Computed values

We ran DFT (r2SCAN) on the point defect Mn_Mo in GaMo2C MAX phase (1 out of 16) and found that its lattice parameter along the a axis is 3.052 Å, its c is 13.07 Å, its mean distance between the dopant and its 3 nearest neighbours is 2.063 Å and its volumetric strain based on volume per atom is -0.414 %.

When the point defect Cu_Pt[0] (site 3 of 3) in CuPt4Ca2Si3 [P-4m2] (supercell of 30 atoms) is calculated with HISS, the mean density of states in a window of roughly ±0.4 eV centred on EF is 0.397 states/eV per atom.

When AlGa2Te4 [I-42m] is calculated with AM05, the mean atomic volume is 31.8 A^3/atom.

We ran hybrid DFT (HSE06) on a (110)-oriented Ti4CO surface [I4_1md] (7.4 Å thick film) and found that its computed band-gap energy is 0.00 eV.

When the point defect Zr_Sr in Sn4Cu3PdSr2 [C222] (1 out of 6) is calculated with DFT (PBEsol), the substitutional energy is 1.50 eV.

When N substituting for C in a sheet of Nb2CSe2 (1 in 9) is calculated with HISS (remark: doubtful: the cells may differ in a second way, such as a distortion that only some of them made, so their differences needn't come from the stated change), the mean density of states in a window of roughly ±0.4 eV centred on EF is 0.133 states/eV per atom.

We ran PET-OMat-S (machine-learned potential) on Hf6CrSn2 [P-62m] and found that its mean atomic volume is 21.1 A^3/atom.

We ran r2SCAN+SOC on a (110)-oriented InPtMg surface [I4mm] (14.7 Å thick film) (remark: doubtful: it includes the strain energy of another functional's geometry) and found that its γ_surf is 0.76 J m-2.

When a (110) film of Fe4CoAl (about 8 Å thick) is calculated with hybrid DFT (HSE06), the net spin moment is 2.15 μ_B/atom.

When the point defect Cl_Se (site 2 of 3) in Zn4Cd2S3Se3 [Pm] (1 out of 6) is calculated with DFT (PBEsol), the substitutional energy is 0.80 eV.

When AlZn3Sr2 [P-6m2] is calculated with AM05, the mean density of states in a window of roughly ±0.4 eV centred on EF is 0.632 states/eV per atom.

We ran PBEsol+U on the point defect W_Mg in wurtzite-stannite Cu2MgSiS4 (1 out of 4) and found that its net μ_spin per cell is 2 μ_B and its maximum local spin moment is 0.792 μ_B.

When the point defect Ti_Pt[0] (site 1 of 2) in Pt3TiTe8 [P-3m1] (supercell of 36 atoms) is calculated with rVV10, the mean density of states in a window of roughly ±0.4 eV centred on EF is 0.611 states/eV per atom.

We ran DFT (r2SCAN) on the point defect S_N (site 2 of 8) in ordered Sc0.5In0.5N [R3m] (1 out of 24) and found that its lattice parameter along the a axis is 3.270 Å, its c is 63.50 Å, its mean distance between the dopant and its 6 nearest neighbours is 2.473 Å and its volumetric strain based on volume per atom is 2.120 %.

When the point defect Ti_Zr[0] (site 2 of 2) in ordered Hf0.4Zr0.4Ti0.2S2 [Cm] (30-atom cell, chemical potentials of the pure elements) is calculated with OFR2 (remark: doubtful: it includes the strain energy of another functional's geometry), the formation enthalpy is 0.86 eV.

When a (100)-oriented chromium diphosphide surface [C2/m] (17.6 Å thick film) is calculated with MS1, the mean density of states in a window of roughly ±0.2 eV centred on EF is 0.281 states/eV per atom.

When Pb3Zr5As [P6_3/mcm] is calculated with TM, the mean density of states in a window of roughly ±0.4 eV centred on EF is 0.518 states/eV per atom.

We ran WC on NiCo3Mo2Si6 [Pm] (remark: doubtful: it includes the strain energy of another functional's geometry) and found that its excess enthalpy over a mechanical mixture of R3m MoNi2Si3 and R3m MoCo2Si3 is 5.868 meV/atom.

We ran DFT (LDA) on the point defect S_i[0] in ordered Cd0.75Zn0.25S0.125Se0.875 [P3m1] (48-atom cell, chemical potentials of the pure elements) (remark: doubtful: it includes the strain energy of another functional's geometry) and found that its formation enthalpy is 0.49 eV.

We ran DFT (LDA) on a (010)-oriented Ga2Ni4La3 surface [C2/m] (8.4 Å thick film) and found that its workfunction is 3.46 eV.

We ran HSEsol on PtCo3 [I4/mmm] and found that its net spin moment is 1.58 μ_B/atom.

We ran DFT (r2SCAN) on Ti substituting for Hf in Hf2CrB6 [P-31m] (1 in 6) and found that its substitutional energy is -0.15 eV.

When zinc-blende CdSe [F-43m] is calculated with hybrid DFT (HSE06), the computed widest gap in the density of states around EF is 1.475 eV and the computed gap between the highest occupied and lowest unoccupied levels is 1.475 eV. Measurements on it find a band gap of 1.7 eV (zincblende, 300 K).

When the point defect As_In (site 1 of 2) in bixbyite indium(III) oxide [Ia-3] (1 out of 16) is calculated with TM (remark: doubtful: it includes the strain energy of another functional's geometry), the substitutional energy is 2.27 eV.